Task: estimate the PBE0@PBE result for Ba1 O3 Zr1 in Imma, #74.
Answer: theoretical bandgap 5.8 eV
Experimentally, Ba1 O3 Zr1 (cubic perovskite, Pm-3m) has a band gap of 5.3 eV.

Task: estimate the DFT (PBE) result for a (112̄0) slab of Ge3 Si1 in R3m, #160 (d_slab = 8.0 Å, hydrogen termination).
Answer: ionisation energy 4.5 eV

Q: What does DFT (PBEsol) give for a (110) slab of rutile ZnF₂ (6.7 Å thick)?
A: The surface energy σ is 0.4 J m-2.

Q: What does vdW-DF-C09 give for a neutral Te-on-Cd antisite (Te_Cd) in Cd3 S2 Se3 Te1 Zn3 in P31m, #157 (36-atom simulation cell, with respect to the elemental phases) (remark: doubtful: it includes the strain energy of another functional's geometry)?
A: The E_form is 2.6 eV.

Task: estimate the DFT (PBEsol) result for a (111) slab of antifluorite Na₂O (19.2 Å thick).
Answer: ionisation energy 3.1 eV

Task: estimate the DFT (PBE) result for the (110) surface of Co2FeSi in Fm-3m (4.0 Å film).
Answer: density of states within about 0.2 eV of the Fermi energy 0.825 states/eV per atom, near-E_F spin polarization -33.13 % and max. atomic spin moment m_s 2.915 μB

Q: What does DFT (PBE) give for Co1 Mg3 O5 Zn1 in Imm2, #44?
A: The calculated density is 4.748 g/cm3, the average nearest-neighbor distance ⟨d_NN⟩ is 2.120 angstrom, the unit-cell parameter a is 3.003 angstrom, the lattice parameter b is 4.265 angstrom, the lattice constant c is 15.14 angstrom and the mean bond length at the Zn site for 6-fold coordination is 2.149 angstrom.

Task: estimate the PET-MAD-S 1.6 (machine-learned potential) result for Bi substituting for Sn (4-fold site) in Sn2Si4C5Ge in Pm (1 in 4).
Answer: ΔE_sub 0.7 eV

Task: estimate the DFT (PBEsol) result for O at the N position (O_N) (site 6 of 8) in N8 Si5 Sn1 in Pm, #6 (sublattice concentration 1/16) (remark: doubtful: the moment doesn't fit the electron count, so bands are partly filled on this k-mesh).
Answer: total spin magnetic moment of the cell 0.833 μB and max. atomic spin moment m_s 0.157 μB

Q: What does DFT (PBEsol) give for a slab cut parallel to the (111) plane of Cl6 Cs2 Ge1 (thickness of about 11 Å, with substitution of the outermost Cs by Cu) (remark: doubtful: the gap is so narrow that the bands may be crossed or inverted)?
A: The theoretical bandgap is 0.1 eV.

Task: estimate the DFT (PBE) result for a (001) slab of Nb1 Pd1 Si1 in Pnma, #62 (7.5 Å thick).
Answer: density of states within about 0.2 eV of the Fermi energy 0.847 states/eV per atom

Q: What does DFT (PBE) give for Hf1 Mo1 W3 Zr1 in R3m, #160?
A: The cell volume per atom is 18 Å³ per atom.

Q: What does HSEsol give for a (010) slab of Ag1 Bi1 S1 in Pnma, #62 (4.4 Å thick)?
A: The ionisation energy is 5.5 eV.

Task: estimate the DFT (PBEsol) result for a (112̄0) slab of Au1 In1 Se2 in R3m, #160 (4.3 Å thick).
Answer: theoretical bandgap 1.8 eV

Task: estimate the PET-OMat-S+D3(BJ) (machine-learned potential) result for a neutral Mg vacancy in MgHgTe2 in R3m (28-atom cell, from the pure elements).
Answer: E_form 3.1 eV

Task: estimate the DFT (PBE) result for a neutral Sn vacancy defect (v_Sn) (site 2 of 2) in Ag3 Cu3 Sn2 in Pmm2, #25 (biaxial ε_∥ = -0.75%, (100) plane in the ordered lattice's basis, cell size 32 atoms).
Answer: density of states within about 0.4 eV of the Fermi energy 0.274 states/eV per atom